Calculations on Ba1 Ge1 In1 Mg2 (#107) with DFT-r2SCAN yield a CIE L* of 76, a CIELAB a* of 3, a yellowness (b*) of 2 and a chroma C* of 4. With r2SCAN shifted to the HSE06 gap, we obtain for Be1 F3 Rb1 (#19) a real part of the refractive index for E ∥ a at 589 nm of 1.36, a refractive index for 589 nm light polarised parallel to the b-axis of 1.36 and a n_c(589 nm) of 1.37. Experimentally, Be1 F3 Rb1 (phase not stated) has a refractive index of 1.338 (at 589 nm). With r2SCAN+rVV10, we obtain for Np1 Pb2 Rb3 Te6 (#12) a total magnetic moment per atom of 0.00 μB per atom. Calculations on H1 Te1 Y1 (#187) with DFT-r2SCAN yield a hull distance of 0.0 meV atom⁻¹, a cohesive energy per atom of 4.25 eV/atom, a crystal density of 6.14 g/cc and a ΔE_f with SOC of -1.334 eV/atom. With DFT-r2SCAN, we obtain for Al2 Hf1 Pd3 (#164) a Re(ε) at 633 nm of -2.6 and an ε_2 at 633 nm of 13. With DFT-r2SCAN, we obtain for Mo2 V13 (#2) an elastic modulus c45 of -1.4 GPa, an elastic modulus c46 of -10.6 GPa and an elastic modulus c56 of -0.9 GPa. Calculations on Au1 Cu1 Ni1 Zn1 (#47) with DFT-r2SCAN yield a D(E_F) with spin-orbit interaction of 0.25 per eV per atom. With r2SCAN+U, we obtain for Ba4 O12 Sr1 U3 (#5) a ΔE_f of -3.44 eV/atom.